Computed values

crystal & symmetry & case & functional & remark & result \\
\hline
Mg$_4$Sb$_2$N & I4/mmm, #139 & lattice fixed to that of Mg$_4$Bi$_2$N & TM & - & average DOS within approximately ±0.2 eV of the Fermi level 0.418 states/eV per atom \\
Ga2Al4N3P3 & Cm & - & DFT (PBEsol) & - & mean atomic volume 15.0 Å³/atom \\
Pd$_8$Rh & I4/mmm, #139 & under biaxial strain of +2.25% in the (001) plane, other dimensions fixed & GFN1-xTB (tight binding) & - & strain energy per atom 15.45 meV atom⁻¹; mean in-plane stress σ$_∥$ (positive = tensile) 6.051 GPa \\
Ta$_3$Ca$_4$NaO$_{12}$ & Im$\bar{3}$m, #229 & - & r2SCAN meta-GGA & - & conduction-band effective mass 0.73 m_e \\
dinitrogen monoxide (N$_2$O) & Pnma, #62 & - & DFT-LDA & - & calculated direct band gap 5.921 eV \\
Sr2ScInTe4 & P2/m & - & DFT (PBEsol) & without LO-TO splitting & highest phonon wavenumber at q = 0 (without LO–TO splitting) 200 cm^-1 \\
SnHfSr$_3$O$_7$ & I4mm, #107 & - & r2SCAN meta-GGA & - & mean atomic volume 14.5 Å³/atom \\
InAlHgSe$_2$Te$_2$ & C2, #5 & - & r2SCAN meta-GGA & - & mean atomic volume 31.1 Å³/atom \\
Cu$_3$MoTi$_3$ & R3m, #160 & at 3 gigapascals & r2SCAN meta-GGA & - & average DOS within approximately ±0.2 eV of the Fermi level 0.834 states/eV per atom \\
Hf6WSi & Pm-3 & - & r²SCAN+rVV10 & - & ΔE$_f$ -0.01 eV atom⁻¹ \\
Hg$_4$Ba$_3$Ge$_2$ & C2/m, #12 & - & PET-MAD-S 1.6 (machine-learned potential) & - & ΔE$_f$ -0.58 eV atom⁻¹ \\
FeMnGe & P6$_3$/mmc, #194 & at 6 gigapascals & DFT-LDA & - & magnetization M 0.87 μ_B/atom \\
Ni$_4$CoPd$_4$ & I4/mmm, #139 & - & r2SCAN meta-GGA & - & mean atomic volume 12.7 Å³/atom \\
Ni6Ge2Si & P-62m & - & HSE06 hybrid DFT & doubtful: it includes the strain energy of another functional's geometry & ΔE$_f$ -0.44 eV atom⁻¹ \\
Pd$_9$MoTa$_2$ & P4/mmm, #123 & biaxially strained by +3.6% in the (001) plane & r2SCAN meta-GGA & - & magnetization M 0.34 μ_B/atom \\
C28H20N2O2S2 & P21/c & - & rVV10 & without LO-TO splitting & highest phonon wavenumber at q = 0 (without LO–TO splitting) 3153 cm^-1 \\